{"compound": "decomposition of adsorbed Al(Me-amd)(CH3) to adsorbed Al(Me-amd) and CH3 fragments on the Al/Sc termination of Al3Sc(111)", "system": "Me-amd: N,N'-dimethylacetamidinate", "method": "rev-vdW-DF2", "remark": "this method missed its lab check", "forward activation barrier from the adsorbed reactant [eV]": 1.07}
{"compound": "CH3NH(ads) → CH2NH(ads) + H(ads) on Si-terminated CoSi2(111)", "method": "optB88-vdW//rev-vdW-DF2", "remark": "the same calculation in rev-vdW-DF2 missed its lab check", "forward activation barrier from the adsorbed reactant [eV]": 1.39}